amorphous In-Ga-Zn oxide (In:Ga:Zn = 3:2:1), O vacancy (charge +2)
functional: DFT (r2SCAN)
remark: not checked against measurements; a learned potential made the glass; without the cell's charged background, about 0.2 eV higher per unit of positive charge; with the core hole its sign may differ; some sites aren't minima in HSE06; some sites include a lasting rearrangement of the glass
initial-state O 1s binding energy shift (averaged over O atoms within 4 Å of the defect, relative to the same atoms in the defect-free structure, mean of 36 sites): 0.16 eV
initial-state O 1s core-electron binding energy shift (ΔCEBE) from the same atoms in the defect-free host, averaged over O within 4 Å of the defect, minimum of 36 sites sampled: -0.07 eV
initial-state O 1s core-level shift (CLS) in binding energy, averaged over O within a 4 Å radius of the defect versus the same atoms in the pristine host, highest among 36 defect sites: 0.45 eV

Ga-Zn-O in the amorphous phase (Ga:Zn at. ratio 5:1), O atom (bonded to 3 Ga; 1.65 Å from the defect) at interstitial H (charge -1; as a hydroxyl; nearest metals Ga at 2.3 Å, Ga at 2.5 Å, Ga at 2.6 Å, Zn at 2.7 Å and Ga at 2.9 Å)
functional: DFT (r2SCAN)
remark: not checked against measurements; a learned potential made the glass; metals trap two of the electrons; without the cell's charged background, about 0.2 eV higher per unit of positive charge; with the core hole its sign may differ
initial-state contribution to the O 1s binding energy shift from the average over O atoms in the defect-free film: 0.04 eV
initial-state contribution to the O 1s binding energy shift, referenced to the same atom with no defect present: 0.34 eV